First-principles data

| Compound | Space group | System | Functional | Remark | Result |
|---|---|---|---|---|---|
| m-zirconium dioxide | - | N incorporated on the O sublattice, O site type: 3 × Zr at mean 2.09 Å, spin polarization 0 μB at q = +1 and 1 μB at q = 0 | DD-r2SCAN | one charge is never the lowest (negative U); a lower electronic state was found; one vibration describes it poorly; from an extrapolated curve; such values missed their lab check | Huang-Rhys parameter for charge state 0, from the relaxed geometry of charge state +1 100 |
| α-quartz silicon dioxide | - | pair made of C incorporated on the O sublattice and a vacancy on the O sublattice, total magnetic moment 1 μB for q = +3 and 0 μB for q = +2, metastable configuration at q = +2 | DD-r2SCAN | one charge is never the lowest (negative U); a lower electronic state was found; the pair isn't bound at some charges; an unsure charge correction; one vibration describes it poorly; such values missed their lab check | Huang-Rhys parameter for charge state +3, from the relaxed geometry of charge state +2 60; ħΩ (charge +3, +3/+2 configuration coordinate) 38 meV; Huang-Rhys parameter for charge state +2, from the relaxed geometry of charge state +3 74; ħΩ (charge +2, +3/+2 configuration coordinate) 27 meV; PL FWHM (0 K, electron capture, initial charge +3) 0.53 eV; luminescence band width at 0 K for capture of a hole by the defect with charge +2 0.50 eV |
| α-Al2O3 | R-3c | Zn on Al's site next to interstitial H, net spin 0 μB at charge 0 and 1 μB at charge -1, in a metastable form at charge 0 | DD-r2SCAN | one charge is never the lowest (negative U); one vibration describes it poorly; from an extrapolated curve; such values missed their lab check | Huang-Rhys parameter for charge state -1, from the relaxed geometry of charge state 0 69 |